DFT results

DFT-r2SCAN gives SiSn (Pmm2) an average volume per atom of 26.9 Å³ per atom. DFT-r2SCAN gives SiGe (P-6m2) (-0.8% biaxial strain in the (0001) plane) an energy difference ΔE with respect to the unstrained lattice of 1.884 meV per atom and a mean in-plane normal stress in the tension-positive convention of -1.796 GPa. DFT-PBE gives orthorhombic Ge7C (Amm2, No. 38) an average volume per atom of 21.0 Å³ per atom. r2SCAN+D3(BJ) gives trigonal Hf2TiSe4Te2 (P3m1, No. 156) (+2.4% biaxial strain in the (0001) plane) a unit cell dimension a of 3.842 Å, a unit-cell edge length c of 18.88 Å, a calculated density of 6.717 g/cm3, a mean distance to the closest neighbouring atom of 2.690 Å, a d_min(Ti–first shell) of 2.570 Å and a maximum first-shell Ti–neighbour separation r_max of 2.825 Å.